Calculated properties

* monoclinic AuAl intermetallic [P2_1/m], O at a vacancy of Au near Au on Al's site, replacing one 2e Al atom whose nearest neighbor is Au at 2.59 Å, cell with β = 92°: r2SCAN meta-GGA (remark: not checked against measurements) formation energy relative to that of interstitial O next to a vacancy of Al, vacancy on the 2e Al site whose nearest neighbor is Au at 2.59 Å -1.17 eV